AlGa5P5As in Cm, #8, +0.5% biaxial strain in the (001) plane
functional: LDA
remark: doubtful
me*: 0.24 m₀